Computed values

Formula; Symmetry; System; Method; Remark; Result
monoclinic HfO2; P21/c; point defect Ru_Hf, charge +1, spin 3/2, about C1 symmetry, nucleus: Ru with 6 O at 1.87 to 2.06 Å, part of the defect and with the most spin; HSE06; -; "spin density integrated over the atom's Voronoi cell 2.163 electrons; net s-electron spin within the atom's projector augmented-wave sphere 0.009 electrons; p contribution to the site's PAW-sphere spin magnetisation 0.010 electrons; d contribution to the site's PAW-sphere spin magnetisation 2.107 electrons; f-projected spin magnetization within the atom's PAW sphere 0.001 electrons"
Si; -; Zn_Si–B_Si pair, charge 0, spin 1/2, about Cs symmetry, nucleus: Si with 3 Si at 2.32 to 2.36 Å and 1 Zn at 2.42 Å, with the most spin, mean of 2 alike; PBEsol on HSE06 geometries; "the ground state is unsure; probably depends on the cell's size"; spin density integrated over the atom's Voronoi cell 0.099 electrons